First-principles data

HISS predicts that LaFeGe2 [P21/m] has a density of states within about 0.4 eV of the Fermi level of 0.348 states/eV per atom.

r2SCAN+D3(BJ) predicts that a niobium-for-tantalum substitution in Ta$_{2}$CSb$_{2}$ [R$\bar{3}$m] (substitution level 1/14) has a density of states within about 0.4 eV of the Fermi level of 0.431 states/eV per atom.

HSE06 hybrid DFT predicts that a neutral magnesium-on-palladium antisite (next to 6 Au, 2 Mg and 4 Pd) in Mg$_{2}$Pd$_{5}$Au$_{5}$ [C2/m] (36 atoms/cell) has a density of states within about 0.4 eV of the Fermi level of 0.249 states/eV per atom.

TM predicts that a neutral Rh-on-P antisite (9-fold site) in TaRhP [P31m] (27-atom cell) (remark: doubtful: the average over energy may be far from the value at the Fermi level itself, and can even change the other way) has a density of states within about 0.4 eV of the Fermi level of 0.479 states/eV per atom.